{"formula": "TiGeTe", "sg": "P4/nmm", "xc": "r2SCAN+rVV10", "net spin moment [Bohr magnetons per atom]": 0.00}
{"formula": "Hf2Ta2O9", "sg": "Amm2", "xc": "r2SCAN", "net spin moment [Bohr magnetons per atom]": 0.00}
{"formula": "In4SbTe3", "sg": "Pm-3m", "xc": "r2SCAN+rVV10", "net spin moment [Bohr magnetons per atom]": 0.00}
{"formula": "phosphonium bromide", "sg": "P4/nmm", "xc": "r2SCAN+rVV10", "net spin moment [Bohr magnetons per atom]": 0.00}
{"formula": "OsCu5AgBe3", "sg": "P4mm", "xc": "LDA", "net spin moment [Bohr magnetons per atom]": 0.00}
{"formula": "TaVIr2Ge2", "sg": "I-42d", "xc": "r2SCAN", "net spin moment [Bohr magnetons per atom]": 0.00}
{"formula": "Li2NiAl4", "sg": "Cmcm", "xc": "r2SCAN", "net spin moment [Bohr magnetons per atom]": 0.00}
{"formula": "BiAl2S4", "sg": "P4/nnc", "xc": "r2SCAN", "net spin moment [Bohr magnetons per atom]": 0.00}
{"formula": "Nb2In11S4", "sg": "P-3m1", "xc": "r2SCAN", "net spin moment [Bohr magnetons per atom]": 0.00}
{"formula": "NaPb2LaSe4", "sg": "Imma", "xc": "r2SCAN", "net spin moment [Bohr magnetons per atom]": 0.00}
{"formula": "BaPdSc4O4(OH)8", "sg": "P-1", "xc": "r2SCAN+rVV10", "net spin moment [Bohr magnetons per atom]": 0.00}
{"formula": "ZnCo2Se4", "sg": "P3m1", "xc": "r2SCAN+rVV10", "net spin moment [Bohr magnetons per atom]": 0.00}